| Compound | Symmetry | System | Method | Remark | Result |
|---|---|---|---|---|---|
| Fe3Pd3Mn2 | Pmmm | +0.8% biaxial strain in the (001) plane | PBEsol | not the ground state | density of states within about 0.2 eV of the Fermi level 1.067 states/eV per atom; spin polarisation near the Fermi level -53.40 %; largest spin moment on one atom 3.492 μB; energy relative to the unstrained cell 1.162 meV/atom; mean in-plane stress, positive in tension 1.534 GPa |
| SrCaAuN | Cmcm | - | PBEsol | - | formation energy -0.77 eV per atom |
| InAl2Sb3 | Imm2 | +0.75% shear strain between [010] and [100] | PBEsol | - | lowest optical phonon at the zone centre (negative if imaginary) 48.35 cm⁻¹ |
| BeCdZnSe3 | Imm2 | under uniaxial strain of -3.6% in the [010] direction | LDA | - | volume 21.2 Å³ per atom |
| ScGe2BiTe5 | P3m1 | -2% biaxial strain in the (0001) plane | rev-vdW-DF2 | - | volume 29.0 Å³ per atom |
| Nb3Ni2 | P6_3/mmc | strained +2.25% in shear between [11-20] and [0001] | PBEsol | - | density of states within about 0.2 eV of the Fermi level 1.261 states/eV per atom; energy relative to the unstrained cell 1.889 meV/atom; shear stress 1.637 GPa |
| Ru4CoAu4 | I4/mmm | -1.2% (100) biaxial strain | PET-OMat-S (machine-learned potential) | - | volume 15.3 Å³ per atom |
| AgAu5In4Sb4 | P-1 | ε_biax = +1.5% in the (100) plane, all other strains zero | MACE-MPA-0 (machine-learned potential) | - | energy relative to the unstrained cell 3.998 meV/atom; mean in-plane stress, positive in tension 1.619 GPa |